DFT results

| Formula | Theory | Remark | Result | measured |
|---|---|---|---|---|
| GeSe/GeH van der Waals heterostructure | HSE06 with r2SCAN's spin-orbit shift | - | theoretical band gap E_g of the bottom layer 1.952 eV; theoretical band gap E_g of the top layer 1.819 eV | - |
| Nb(100)–single-layer BiOBr interface | r2SCAN+rVV10 with HSE06 band edges | the sheet didn't stay whole; this method failed a lab check: a barrier's change between two contacts, against spectra | Schottky barrier Φ_p 3.874 eV | - |
| InAs/AlAsSb (Sb fraction 0.75) heterojunction, pseudomorphic on GaSb(110) | HSE06 with spin–orbit coupling | - | conduction-band edge of the second layer above that of the first layer 1.325 eV; valence-band edge of the first layer above that of the second layer -0.116 eV; theoretical band gap E_g of the first layer 0.253 eV; theoretical band gap E_g of the second layer 1.462 eV | - |
| a-Be0.9Si0.1O1.1/4H-SiC interface | dielectric-dependent PBE0 | a learned potential made the glass | theoretical forbidden gap width of the dielectric 8.483 eV | - |
| ZnSe/Ge on GaAs(110) | HSE06 with spin–orbit coupling | this method failed a lab check: barrier for electrons | conduction-band edge of the second layer above that of the first layer -0.052 eV | the interface of Ge with ZnSe: conduction band offset 0.51 eV (in size, average value, amorphous and crystalline Ge, photoemission) |
| MoSi2 on Si(111), with segregated Ir | r2SCAN with HSE06 band edges | this method failed its lab check | Schottky barrier Φ_n 0.68 eV; Schottky barrier Φ_p 0.44 eV | - |
| trigonal SiO2(10-10)/bcc W(110) junction | r2SCAN+rVV10 | this method missed its lab check | clamped-ion relative permittivity of the film in the thickness direction 2.43 | - |
| Al0.4375Ga0.5625As0.5625P0.4375/InAlP (In fraction 0.125) heterojunction, pseudomorphic on GaAs(001) | HSE06 with spin–orbit coupling | - | conduction-band edge of the second layer above that of the first layer -0.387 eV; valence-band edge of the first layer above that of the second layer 0.472 eV; theoretical band gap E_g of the first layer 1.864 eV; theoretical band gap E_g of the second layer 1.949 eV | - |